Calculations on CoFe$_{2}$GeTe$_{2}$ (R3m) with r2SCAN meta-GGA yield a B$_{0}$ of 38 GPa.
Calculations on ZnBeSi2N4 (I-4) with a fit to the RPA's screening (on r2SCAN's bands) yield an inverse screening length of 1.48 Å⁻¹.
Calculations on CoGe (P2$_{1}$/c) with r2SCAN meta-GGA yield a B$_{0}$ of 127 GPa.
Calculations on YFeGeSi (Cmcm) (double counting: fixed, bands: r2scan, kelvin: 600) with r2SCAN+DMFT at 600 K with a fixed double counting, paramagnetic yield a DMFT-calculated electronic gap of the paramagnet of 0.0 eV, a largest long-lived local moment along one axis in paramagnetic DMFT of 1.44 μB and a maximum DMFT instantaneous local moment √⟨m_z²⟩ of 2.17 μB.
Calculations on MnPdGa$_{4}$ (100) (I4/mmm) with r2SCAN meta-GGA yield a work function Φ of 3.92 eV.
Calculations on MnSb2Se5 (P-1) with r2SCAN+rVV10 yield a ΔH$_{f}$ of -0.41 eV per atom.
Calculations on BaCaCl$_{4}$F$_{16}$ (I$\bar{4}$) with r2SCAN+rVV10 yield a ΔH$_{f}$ of -1.68 eV per atom.
With r2SCAN+rVV10, we obtain for ScMoSbO$_{6}$ (P2$_{1}$) a ΔH$_{f}$ of -2.46 eV per atom.
Calculations on MnGeO$_{4}$ (I4$_{1}$md) with r2SCAN meta-GGA yield a largest altermagnetic band splitting of 0.38 eV, an average altermagnetic spin splitting of 0.079 eV and an energy of the lowest non-altermagnetic order relative to the lowest altermagnetic order of 0.0 meV per magnetic atom.
Calculations on Nb$_{2}$Fe$_{3}$Zn (P6$_{3}$/mmc) with r2SCAN meta-GGA yield a maximum local moment m$_{max}$ of 2.39 μB, a volume magnetization μ$_{0M}$ of 0.00 T, an abs(P(E$_{F}$)) of 0.00 % and an energetic preference for ferromagnetism over the lowest-lying alternative ordering of -57 meV per magnetic atom.
Calculations on Lu2TiTa2Ru10Sn5 (I4/mmm) with r2SCAN meta-GGA yield a net spin moment of 0.00 μB per atom.
Calculations on full-Heusler ScCo$_{2}$Ge (210) with r2SCAN meta-GGA yield a specific surface energy of 2.01 J/m2.
Calculations on GaAsSe (Pbam) with r2SCAN meta-GGA yield a net spin moment of 0.00 μB per atom.
Calculations on NaLiMg$_{3}$S$_{4}$ (P3m1) with AFQMC on cohesion (against r2SCAN+rVV10) yield an auxiliary-field quantum Monte Carlo correction to the cohesive energy of -0.07 eV per atom.
With r2SCAN meta-GGA, we obtain for the (103) surface of Mn2Pd2Al (I4/mmm) a work function Φ of 4.00 eV.
Calculations on wurtzite BeS (11$\bar{2}$0) with r2SCAN meta-GGA yield a specific surface energy of 0.63 J/m2.
Calculations on SrC$_{3}$ (C2/m) with r2SCAN+rVV10 yield a volumetric mass density of 3.29 g cm⁻³, a decomposition energy ΔE$_{d}$ (compound minus competing phases) of 6 meV atom⁻¹, a cohesion energy of 6.40 eV per atom and a DOS(E$_{F}$) of 0.15 per eV per atom.
With r2SCAN+U, we obtain for HfWO$_{4}$ (P2$_{1}$) a B$_{0}$ of 238 GPa.
With r2SCAN meta-GGA, we obtain for Sr$_{3}$RuSb$_{3}$ (P3m1) a volume per atom of 34.4 Å^3/atom.
With r2SCAN+U, we obtain for MnIr$_{2}$O$_{5}$ (C2/m) a theoretical energy band gap of 0.00 eV.
With r2SCAN+rVV10, we obtain for TaNF2 (P21/c) a ΔH$_{f}$ of -2.62 eV per atom.
With the RPA on the volume (on r2SCAN's orbitals), we obtain for ZnWN$_{2}$ (P6$_{3}$mc) a V$_{0}$ (RPA) of 10.56 Å^3/atom.
With r2SCAN meta-GGA, we obtain for Ca$_{3}$Sb (Pnma) a ΔH$_{f}$ of -0.71 eV per atom.
Calculations on HgBrF$_{2}$ (P2$_{1}$/c) with HSE06 hybrid DFT yield a theoretical lowest direct bandgap of 2.08 eV.
Calculations on Ca$_{3}$LaSb$_{3}$ (R3c) with r2SCAN+rVV10 yield a ΔH$_{f}$ of -1.32 eV per atom.
With r2SCAN+U+rVV10, we obtain for Fe$_{2}$O(AsF$_{6}$)$_{4}$ (Pmc2$_{1}$) a volume per atom of 13.9 Å^3/atom.
Calculations on CrHf$_{3}$N$_{5}$ (P$\bar{1}$) with r2SCAN meta-GGA yield a maximum local moment m$_{max}$ of 2.36 μB, a volume magnetization μ$_{0M}$ of 0.00 T and an energetic preference for ferromagnetism over the lowest-lying alternative ordering of -7 meV per magnetic atom.
With PBEsol+DMFT at 600 K with a fixed double counting, paramagnetic, we obtain for MnN (F$\bar{4}$3m) (double counting: fixed, bands: pbesol, kelvin: 600) a DMFT-calculated electronic gap of the paramagnet of 0.0 eV, a largest long-lived local moment along one axis in paramagnetic DMFT of 2.56 μB and a maximum DMFT instantaneous local moment √⟨m_z²⟩ of 3.08 μB.
With r2SCAN meta-GGA, we obtain for Li$_{4}$Fe$_{3}$CoAs$_{4}$ (P$\bar{4}$2m) a maximum local moment m$_{max}$ of 3.04 μB, a volume magnetization μ$_{0M}$ of 0.06 T and an abs(P(E$_{F}$)) of 99 %.
With r2SCAN meta-GGA, we obtain for SrBeI$_{4}$ (I4$_{1}$/a) a B$_{0}$ of 24 GPa.
When MgF2 (P42/mnm) is measured, the bulk modulus is 102 GPa (298 K). Calculations on MgF$_{2}$ (P$\bar{6}$m2) with r2SCAN meta-GGA yield a B$_{0}$ of 82 GPa.
Calculations on CaCuO2 (C2) with r2SCAN+U yield a net spin moment of 0.00 μB per atom.